First-principles data

[r2SCAN+U shifted to the HSE06 gap] rubidium radium uranium oxide (Rb2RaU2O7) (I4/mmm): refractive index at 589 nm (across c) = 1.94, refractive index at 589 nm (along c) = 1.99
[r2SCAN+rVV10 shifted to the HSE06 gap] C16H12Cl2O4 (P-1): refractive index at 589 nm (at 49° from c) = 1.67, refractive index at 589 nm (at 30° from a) = 1.85, refractive index at 589 nm (at 45° from b) = 1.92
[r2SCAN+rVV10 shifted to the HSE06 gap] barium strontium cadmium antimonide (BaSrCdSb2) (Cmc2_1): refractive index at 589 nm (along a) = 4.61, refractive index at 589 nm (along b) = 4.00, refractive index at 589 nm (along c) = 3.85
[r2SCAN+rVV10 shifted to the HSE06 gap] C8H9BrN2O (P2_1): refractive index at 589 nm (at 48° from a) = 1.78, refractive index at 589 nm (along b) = 1.80, refractive index at 589 nm (at 39° from c) = 1.82
[r2SCAN shifted to the HSE06 gap] cobalt diphosphide (P2_1/c): refractive index at 589 nm (along b) = 4.99, refractive index at 589 nm (at 28° from a) = 5.00, refractive index at 589 nm (at 52° from c) = 5.49
[r2SCAN shifted to the HSE06 gap] strontium gallium phosphide (SrGa2P2) (P2_1/c): refractive index at 589 nm (nearly perpendicular to the bc plane) = 3.60, refractive index at 589 nm (at 5° from c) = 3.96, refractive index at 589 nm (along b) = 4.21
[r2SCAN+rVV10 shifted to the HSE06 gap] KNa2PSe4 (P-42_1c): refractive index at 589 nm (across c) = 2.30, refractive index at 589 nm (along c) = 2.25
[r2SCAN shifted to the HSE06 gap] Zn2Ge2AsP3 (C2): refractive index at 589 nm (nearly perpendicular to the ab plane) = 3.79, refractive index at 589 nm (along b) = 3.81, refractive index at 589 nm (at 3° from a) = 3.86
[r2SCAN+U shifted to the HSE06 gap] manganese scandium protactinium oxide (MnScPaO6) (P312): refractive index at 589 nm (across c) = 2.37, refractive index at 589 nm (along c) = 2.36
[r2SCAN shifted to the HSE06 gap] strontium hydroxychloride (P6_3mc): refractive index at 589 nm (across c) = 1.65, refractive index at 589 nm (along c) = 1.64
[r2SCAN+rVV10 shifted to the HSE06 gap] C32H16I2N8Sn (P-1): refractive index at 589 nm (at 35° from c) = 0.65, refractive index at 589 nm (at 16° from b) = 0.89, refractive index at 589 nm (at 27° from a) = 1.76
[r2SCAN shifted to the HSE06 gap] GdGaGe2O7 (P2_1/c): refractive index at 589 nm (at 40° from a) = 1.84, refractive index at 589 nm (at 12° from c) = 1.86, refractive index at 589 nm (along b) = 1.90
[r2SCAN+rVV10 shifted to the HSE06 gap] OsIBr3 (Cc): refractive index at 589 nm (at 31° from c) = 1.21, refractive index at 589 nm (at 45° from a) = 2.17, refractive index at 589 nm (at 45° from b) = 2.71
[r2SCAN shifted to the HSE06 gap] sodium trisulfide (C2/c): refractive index at 589 nm (at 37° from c) = 1.85, refractive index at 589 nm (along b) = 2.16, refractive index at 589 nm (at 48° from a) = 2.51
[r2SCAN shifted to the HSE06 gap] copper chromium tin sulfide (CuCrSnS4) (Imma): refractive index at 589 nm (along a) = 3.41, refractive index at 589 nm (along b) = 3.60, refractive index at 589 nm (along c) = 3.64
[r2SCAN shifted to the HSE06 gap + spin-orbit coupling] Fr2RbAt3 (P-3m1): refractive index at 589 nm (across c) = 1.90, refractive index at 589 nm (along c) = 1.91
[r2SCAN shifted to the HSE06 gap] strontium gallium nitride (Sr3GaN3) (P6_3/m): refractive index at 589 nm (across c) = 2.92, refractive index at 589 nm (along c) = 2.29
[r2SCAN+rVV10 shifted to the HSE06 gap] As2SO6 (P2_12_12): refractive index at 589 nm (along a) = 1.86, refractive index at 589 nm (along b) = 1.91, refractive index at 589 nm (along c) = 1.80
[r2SCAN+rVV10 shifted to the HSE06 gap] ordered LaBr0.5Cl2.5 (Pm): refractive index at 589 nm (at 4° from a) = 1.92, refractive index at 589 nm (nearly perpendicular to the ab plane) = 1.94, refractive index at 589 nm (along b) = 1.97
[r2SCAN shifted to the HSE06 gap] calcium bismuth oxide (CaBiO3) (R3): refractive index at 589 nm (across c) = 2.26, refractive index at 589 nm (along c) = 2.20
[r2SCAN+rVV10 shifted to the HSE06 gap] cesium neodymium actinium selenide (Cs3NdAc2Se6) (C2/m): refractive index at 589 nm (perpendicular to the ab plane) = 2.26, refractive index at 589 nm (along b) = 2.36, refractive index at 589 nm (along a) = 2.36
[r2SCAN shifted to the HSE06 gap] sodium bismuth indium sulfide (Na4Bi3InS8) (R-3m): refractive index at 589 nm (across c) = 3.14, refractive index at 589 nm (along c) = 2.83
[r2SCAN shifted to the HSE06 gap] α-BP3N6: refractive index at 589 nm (at 5° from c) = 2.03, refractive index at 589 nm (along b) = 2.05, refractive index at 589 nm (nearly perpendicular to the bc plane) = 2.09
[r2SCAN+U shifted to the HSE06 gap] Tl2FeCrF6 (I4/mmm): refractive index at 589 nm (across c) = 1.84, refractive index at 589 nm (along c) = 1.85
[r2SCAN shifted to the HSE06 gap] copper mercury palladium oxide (CuHgPdO4) (Imma): refractive index at 589 nm (along a) = 3.03, refractive index at 589 nm (along b) = 3.23, refractive index at 589 nm (along c) = 3.11
[r2SCAN+rVV10 shifted to the HSE06 gap] C13H10N2O2 (P-1): refractive index at 589 nm (at 26° from b) = 1.51, refractive index at 589 nm (at 34° from c) = 1.91, refractive index at 589 nm (at 36° from a) = 2.07
[r2SCAN+rVV10 shifted to the HSE06 gap] sodium bismuth magnesium bromide (NaBiMgBr6) (P-31c): refractive index at 589 nm (across c) = 2.13, refractive index at 589 nm (along c) = 2.07
[r2SCAN+rVV10 shifted to the HSE06 gap] KGeAs (P6_3mc): refractive index at 589 nm (across c) = 4.00, refractive index at 589 nm (along c) = 2.95
[r2SCAN shifted to the HSE06 gap] Ac2Ti2O5S2 (I4/mmm): refractive index at 589 nm (across c) = 2.49, refractive index at 589 nm (along c) = 2.50
[r2SCAN shifted to the HSE06 gap] yttrium copper telluride (YCu3Te3) (Pnnm): refractive index at 589 nm (along a) = 4.00, refractive index at 589 nm (along b) = 4.04, refractive index at 589 nm (along c) = 3.92
[r2SCAN shifted to the HSE06 gap] Li-natrolite (Li2Al2Si3O10·2H2O): refractive index at 589 nm (along a) = 1.50, refractive index at 589 nm (along b) = 1.50, refractive index at 589 nm (along c) = 1.49
[r2SCAN+U shifted to the HSE06 gap] lithiomarsturite (LiCa2Mn2Si5O14(OH)): refractive index at 589 nm (at 17° from a) = 1.67, refractive index at 589 nm (at 35° from c) = 1.67, refractive index at 589 nm (at 55° from b) = 1.69